Calculated properties

Q: What does HSE03 give for Pd4Si (space group Cmmm)?
A: The calculated energy gap is 0.00 eV.

Q: What does DFT-HSE06 give for rhombohedral Be₂Zn₅S₄Se₃ (space group R3m)?
A: The calculated energy gap is 2.88 eV.